Calculated properties

Within HSE06 hybrid DFT, RbHTe (P21/m) is found to have an E_f of -0.6 eV/atom. Within HSE06 hybrid DFT, Pd2AlCu (Pmmm) (3 + 3 superlattice) is found to have an E_f of -0.7 eV/atom. SnV (No. 191) was studied in LAK (remark: doubtful: it includes the strain energy of another functional's geometry), where its E_f equals 0.0 eV/atom. Ta3Zn (No. 223) was studied in WC (remark: doubtful: it includes the strain energy of another functional's geometry), where its E_f equals 0.1 eV/atom.